Calculations on Si3Ti2V (Amm2) with PET-MAD-S 1.6 (machine-learned potential) yield a lowest optical phonon at the zone centre (negative if imaginary) of 166.7 cm⁻¹.
With MACE-MPA-0 (machine-learned potential), we obtain for O4OsRb2 (I-42m) (remark: doubtful: it relaxed to a cell whose proportions differ from the given one's by over 8%) a lowest optical phonon at the zone centre (negative if imaginary) of 59.54 cm⁻¹.
Calculations on Al4Fe5Ga (P4/mmm) with PBEsol yield a lowest optical phonon at the zone centre (negative if imaginary) of 104.4 cm⁻¹.
With PBEsol, we obtain for AuMnO3 (P2_1/m) (remark: not the ground state) a lowest optical phonon at the zone centre (negative if imaginary) of 106.5 cm⁻¹.
With MACE-MPA-0 (machine-learned potential), we obtain for Co2Sc7Se2 (Imm2) a lowest optical phonon at the zone centre (negative if imaginary) of 92.97 cm⁻¹.
With PBEsol, we obtain for AuInTe3Zr (P2_1/m) a lowest optical phonon at the zone centre (negative if imaginary) of 31.82 cm⁻¹.
Calculations on Ag6CaY2 (P6/mmm) with PET-OMat-S (machine-learned potential) yield a lowest optical phonon at the zone centre (negative if imaginary) of 53.69 cm⁻¹.
With MACE-MPA-0 (machine-learned potential), we obtain for CaGe6Mn4 (I-42m) a lowest optical phonon at the zone centre (negative if imaginary) of 50.26 cm⁻¹.
With PBEsol, we obtain for AgBaCuSb2 (P4/nmm) a lowest optical phonon at the zone centre (negative if imaginary) of 33.04 cm⁻¹.
Calculations on Co5Hf4Y (P4/mmm) with MACE-MPA-0 (machine-learned potential) yield a lowest optical phonon at the zone centre (negative if imaginary) of 36.01 cm⁻¹.
With PBEsol, we obtain for GaNi2Si (P4/mmm) a lowest optical phonon at the zone centre (negative if imaginary) of 125.1 cm⁻¹.
With PBEsol, we obtain for C2Nb2Ti (C2/c) a lowest optical phonon at the zone centre (negative if imaginary) of 130.3 cm⁻¹.